We ran HSE06 hybrid DFT on a slab model of the (110) surface of intermetallic PtPdCu2 (around 8 angstroms thick, outermost copper swapped out for silver) and found that its E_vac − E_F is 4.8 eV. We ran DFT (PBEsol) on a slab model of the (10-10) surface of Y3PSe2 (approximately 14 Å thick, {211} in cubic notation, with lanthanum replacing the outermost yttrium) and found that its E_vac − E_F is 2.8 eV. When the (110) surface of La3RhSe2 [I4/mmm] (12.1 Å film) is calculated with HSEsol, the E_vac − E_F is 2.8 eV. We ran DFT-LDA on the (10-10) surface of RhNi2Te6 [P-31m] (17.5 Å film) and found that its E_vac − E_F is 5.1 eV. We ran r2SCAN meta-GGA on the (11-20) surface of B4PAs2Sb [R3m] (5.1 Å film) and found that its E_vac − E_F is 5.4 eV. When the (10-10) surface of Ni2AgIn2 [P-3m1] (11.2 Å film) is calculated with r²SCAN+rVV10, the E_vac − E_F is 4.4 eV. When the (10-11) surface of PtNi2Sn4 [R-3m] (10.7 Å film) is calculated with DFT (PBEsol), the E_vac − E_F is 4.4 eV. We ran MS1 on a slab model of the (110) surface of intermetallic MgZrPd2 (around 9 angstroms thick, outermost magnesium swapped out for gallium) and found that its E_vac − E_F is 3.9 eV. We ran DFT (PBEsol) on a slab model of the (10-10) surface of magnesium lanthanum palladium germanide MgLaPd2Ge2 (thickness ≈ 8 Å, indices referred to the ordered cell, Ag substituted for the outermost Pd) and found that its E_vac − E_F is 4.4 eV. When the (0001) surface of Nb2Mo3 [R-3m] (9.2 Å film) is calculated with r²SCAN+rVV10, the E_vac − E_F is 4.0 eV. When the (110) surface of Au3Sn2Bi2 [C2/m] (12.1 Å film) is calculated with r²SCAN+SOC, the E_vac − E_F is 4.4 eV. When the (101) surface of Sc3Ir2Zn [P4/mmm] (6.1 Å film) is calculated with DFT (PBEsol), the E_vac − E_F is 3.6 eV. When a (11-20)-oriented intermetallic Y4RuCu2Zn surface [R-3m] (film thickness 4.9 Å) is calculated with r²SCAN+D3(BJ), the E_vac − E_F is 3.0 eV. We ran r²SCAN-L on a freestanding sheet of TiSbSe4 [C2/m] (1-layer) (remark: doubtful) and found that its E_vac − E_F is 5.6 eV. When the (110) surface of LaCu2SnSb [P4/nmm] (6.6 Å film) is calculated with BEEF-vdW (remark: doubtful: the cells may differ in a second way, such as a distortion that only some of them made, so their differences needn't come from the stated change), the E_vac − E_F is 4.3 eV. When a (001)-oriented intermetallic Ba8Ca surface [I4/mmm] (film thickness 9.4 Å) is calculated with DFT (PBEsol), the E_vac − E_F is 2.4 eV. When a (001)-oriented intermetallic Lu5Ir2 surface [C2/c] (film thickness 10.4 Å) is calculated with DFT (PBEsol), the E_vac − E_F is 3.4 eV. When a (110)-oriented Zr3CAs surface [Cmcm] (film thickness 10.0 Å) is calculated with HSE06 hybrid DFT, the E_vac − E_F is 3.4 eV. We ran rev-vdW-DF2 on a (110)-oriented intermetallic TaPd2Cu surface [P4/mmm] (film thickness 4.0 Å) and found that its E_vac − E_F is 4.7 eV. When a (0001) film of CaAu3Zn3 (about 10 Å thick (on the ordered crystal's own axes), with Ba for the outermost Ca) is calculated with r2SCAN meta-GGA, the E_vac − E_F is 2.3 eV. We ran r2SCAN meta-GGA on a (001)-oriented intermetallic Sr2Ga3 surface [Cmcm] (film thickness 10.8 Å) and found that its E_vac − E_F is 3.2 eV. When a (110)-oriented intermetallic MgIrRhAl surface [F-43m] (film thickness 4.3 Å) is calculated with HSE12s, the E_vac − E_F is 4.4 eV. We ran TASK on a (11-20)-oriented intermetallic CoCu surface [R-3m] (film thickness 7.4 Å) and found that its E_vac − E_F is 3.9 eV. When the (11-20) surface of Rh2Co3Ni [P3m1] (7.7 Å film) is calculated with HSE06 hybrid DFT (remark: doubtful), the E_vac − E_F is 4.4 eV. We ran rev-vdW-DF2 on a freestanding sheet of NpO2F2 [R-3m] (2L) (remark: doubtful) and found that its E_vac − E_F is 7.3 eV. We ran HSE06 hybrid DFT on a slab model of the (100) surface of calcium silver copper silicide CaAgCuSi2 (thickness: approx. 8 Å) (remark: doubtful: the k-mesh, or the interpolation on it, may be too coarse) and found that its E_vac − E_F is 4.0 eV. We ran DFT (PBEsol) on a (110)-oriented intermetallic PdZn5 surface [Amm2] (film thickness 4.6 Å) and found that its E_vac − E_F is 4.5 eV. We ran DFT (PBEsol) on the (110) surface of MnRuCoSi [F-43m] (4.0 Å film) and found that its E_vac − E_F is 4.7 eV. We ran HSE06 hybrid DFT on a (110)-oriented intermetallic Au3Cu2 surface [I4/mmm] (film thickness 6.0 Å) (remark: doubtful) and found that its E_vac − E_F is 4.9 eV. We ran DFT (PBEsol) on the (11-20) surface of ScAu2Zn2Ga [P-3m1] (6.7 Å film) and found that its E_vac − E_F is 4.4 eV. When the (110) surface of Pd2AuSn4 [C2/m] (7.5 Å film) is calculated with r2SCAN meta-GGA, the E_vac − E_F is 4.4 eV. When a (110)-oriented intermetallic Pt2Ag3 surface [P42/m] (film thickness 8.9 Å) is calculated with r²SCAN+SOC, the E_vac − E_F is 4.7 eV.